Al$_{3}$VO$_{4}$Cl$_{4}$ [Fmm2, No. 42] by rVV10 -> lowest optical phonon frequency at Γ (imaginary shown as negative) 109.3 1/cm
SrTa$_{2}$S$_{5}$O [Cm, No. 8], ε_[001] = -1%, uniaxial by DFT-PBEsol -> lowest optical phonon frequency at Γ (imaginary shown as negative) -38.87 1/cm